## HfO2 (space group No. 137)
r²SCAN results
mean surface energy of the equilibrium morphology: 1.34 J m⁻²
fraction of the Wulff shape covered by the predominant {hkl} family: 43 %
equilibrium crystal shape (ECS) flatness: 1.25
elongation of the equilibrium crystal habit: 1
Wulff crystal sphericity: 0.91
formation energy of a 5 nm nanoparticle: -3.632 eV per atom

## Cs2Ga7Te (space group P63mc)
r2SCAN+rVV10 results
mean surface energy of the equilibrium morphology: 0.28 J m⁻²
fraction of the Wulff shape covered by the predominant {hkl} family: 65 %
equilibrium crystal shape (ECS) flatness: 3.52
elongation of the equilibrium crystal habit: 1
formation energy of a 5 nm nanoparticle: -0.305 eV per atom

## Ag2Ge13O24 (space group No. 14)
GGA-PBEsol results
mean surface energy of the equilibrium morphology: 0.53 J m⁻²
fraction of the Wulff shape covered by the predominant {hkl} family: 66 %
equilibrium crystal shape (ECS) flatness: 3.28
elongation of the equilibrium crystal habit: 1.23
Wulff crystal sphericity: 0.67
formation energy of a 5 nm nanoparticle: -1.519 eV per atom

## NaAlSi (space group P4/nmm)
r2SCAN+rVV10 results
mean surface energy of the equilibrium morphology: 0.58 J m⁻²
fraction of the Wulff shape covered by the predominant {hkl} family: 41 %
equilibrium crystal shape (ECS) flatness: 2.03
elongation of the equilibrium crystal habit: 1
Wulff crystal sphericity: 0.86
formation energy of a 5 nm nanoparticle: -0.038 eV per atom

## TaRe24Ga4 (space group No. 217), face: (1 0 0)
r²SCAN results
mean surface energy of the equilibrium morphology: 2.73 J m⁻²
fraction of the Wulff shape covered by the predominant {hkl} family: 55 %
equilibrium crystal shape (ECS) flatness: 1
elongation of the equilibrium crystal habit: 1
Wulff crystal sphericity: 0.94
formation energy of a 5 nm nanoparticle: 0.311 eV per atom

## Na3V(SO4)3 (space group No. 161)
r²SCAN results
mean surface energy of the equilibrium morphology: 0.37 J m⁻²
equilibrium crystal shape (ECS) flatness: 1

## ordered Na0.5Li0.5Sr2Co8Al6Si2 (space group No. 123)
r²SCAN results
mean surface energy of the equilibrium morphology: 0.65 J m⁻²
fraction of the Wulff shape covered by the predominant {hkl} family: 72 %
equilibrium crystal shape (ECS) flatness: 5.52
elongation of the equilibrium crystal habit: 1
formation energy of a 5 nm nanoparticle: -0.311 eV per atom

## Li2B3C3 (space group P63/mcm), face: (0 0 1)
r²SCAN results
mean surface energy of the equilibrium morphology: 1.44 J m⁻²
fraction of the Wulff shape covered by the predominant {hkl} family: 41 %
equilibrium crystal shape (ECS) flatness: 2.34
elongation of the equilibrium crystal habit: 1
Wulff crystal sphericity: 0.84
formation energy of a 5 nm nanoparticle: -0.127 eV per atom

## Hf4SeS (space group P4mm)
r²SCAN results
mean surface energy of the equilibrium morphology: 0.56 J m⁻²
fraction of the Wulff shape covered by the predominant {hkl} family: 73 %
equilibrium crystal shape (ECS) flatness: 5.03
elongation of the equilibrium crystal habit: 1
Wulff crystal sphericity: 0.60
formation energy of a 5 nm nanoparticle: -0.787 eV per atom

## HfTi2Hg2C2 (space group No. 166)
r²SCAN results
mean surface energy of the equilibrium morphology: 1.27 J m⁻²
fraction of the Wulff shape covered by the predominant {hkl} family: 36 %
equilibrium crystal shape (ECS) flatness: 1.72
elongation of the equilibrium crystal habit: 1
Wulff crystal sphericity: 0.83
formation energy of a 5 nm nanoparticle: -0.543 eV per atom

## Na2Ti4O9 (space group No. 165)
r2SCAN+rVV10 results
mean surface energy of the equilibrium morphology: 0.91 J m⁻²
fraction of the Wulff shape covered by the predominant {hkl} family: 40 %
equilibrium crystal shape (ECS) flatness: 2
elongation of the equilibrium crystal habit: 1
Wulff crystal sphericity: 0.85
formation energy of a 5 nm nanoparticle: -3.030 eV per atom

## NaSr2Y2Os6Si6 (space group No. 139)
r²SCAN results
mean surface energy of the equilibrium morphology: 0.68 J m⁻²
fraction of the Wulff shape covered by the predominant {hkl} family: 74 %
equilibrium crystal shape (ECS) flatness: 5.48
elongation of the equilibrium crystal habit: 1
Wulff crystal sphericity: 0.60
formation energy of a 5 nm nanoparticle: -0.455 eV per atom

## Tm6GaSb2 (space group No. 189), face: (0 0 1)
r²SCAN results
mean surface energy of the equilibrium morphology: 1.07 J m⁻²
fraction of the Wulff shape covered by the predominant {hkl} family: 45 %
equilibrium crystal shape (ECS) flatness: 1
elongation of the equilibrium crystal habit: 1.11
Wulff crystal sphericity: 0.96
formation energy of a 5 nm nanoparticle: -0.573 eV per atom

## HoSc3Se (space group No. 57)
r²SCAN results
mean surface energy of the equilibrium morphology: 0.67 J m⁻²
fraction of the Wulff shape covered by the predominant {hkl} family: 61 %
equilibrium crystal shape (ECS) flatness: 2.44

## perovskite CaRhO3
r²SCAN results
mean surface energy of the equilibrium morphology: 1.06 J m⁻²
fraction of the Wulff shape covered by the predominant {hkl} family: 42 %
equilibrium crystal shape (ECS) flatness: 1.36
elongation of the equilibrium crystal habit: 1.22
Wulff crystal sphericity: 0.90
formation energy of a 5 nm nanoparticle: -1.778 eV per atom

## Hf5BN3 (space group No. 156)
r²SCAN results
mean surface energy of the equilibrium morphology: 1.76 J m⁻²
fraction of the Wulff shape covered by the predominant {hkl} family: 96 %
equilibrium crystal shape (ECS) flatness: 1
elongation of the equilibrium crystal habit: 1.07
Wulff crystal sphericity: 0.82
formation energy of a 5 nm nanoparticle: -1.253 eV per atom